{"formula": "Ta,N-codoped polar orthorhombic ZrO2 (Pca2₁) with Ta on 3.12% of cation sites and N on 1.56% of anion sites", "case": "no applied stress, one SQS realization with cell contents Zr31TaO63N", "xc": "r2SCAN+rVV10", "remark": "not checked against measurements", "lattice constant a [Å]": 5.268, "lattice constant b [Å]": 5.055, "lattice constant c [Å]": 5.081}